First-principles data

tetragonal ZnMgSe2 (space group P-4m2), lithium dopant on a zinc site / r²SCAN+rVV10 with HSE06 band edges (remark: further charges may be stable) / N_unpaired (q = 0): 1 / N_unpaired (q = -1): 0.00
SrGa2S4 (space group Cccm), (010) surface, ending in half a plane of Sr over S / DFT-r2SCAN / isotropic part of the surface stress tensor (positive for tension): -0.3 N/m
rhombohedral Ir3CaSi7 (space group R-3c), dilute boron dopant on a silicon site / DFT-r2SCAN / dissolution enthalpy under solute-saturated conditions: 2.13 eV / volume change of the host lattice: -5.4 Å³ per solute atom
orthorhombic Al2SrS4 (space group Fddd), aluminum self-interstitial / DD-RSH-CAM / ε(1+/3+) − E_v: 2.17 eV / E_c − ε(1+/3+): 3.55 eV / ε(1-/1+) − E_v: 3.79 eV / E_c − ε(1-/1+): 1.93 eV / ε(2-/1-) − E_v: 5.56 eV / E_c − ε(2-/1-): 0.16 eV
tetragonal Ga2CaSe4 (space group I422), self-trapped electron / r²SCAN+rVV10 (remark: no self-trapped carrier was found) / self-trapping energy: 0.00 eV
Co0.5Ru1.5MnSn (space group Fm-3m), random alloy / DFT-r2SCAN / average first-neighbour Co–Mn interatomic distance: 2.66 angstrom / average first-neighbour Co–Sn interatomic distance: 2.65 angstrom / average first-neighbour Ru–Mn interatomic distance: 2.68 angstrom / average first-neighbour Ru–Sn interatomic distance: 2.68 angstrom
4H-SiC (space group P63mc), O on C's site next to P on Si's site / DFT-r2SCAN / E(d = 3.61 Å) − E(nearest pair) for q = +3 (lowest found): -0.84 eV
Sr2SnGeTe4 (space group P2/m), (001) surface, ending in half a plane of SnGe over 2 Te / r²SCAN+rVV10 / outward shift δz of outer Ge atoms with respect to mid-slab: -0.57 angstrom / outward shift δz of outer Sn atoms with respect to mid-slab: -0.30 angstrom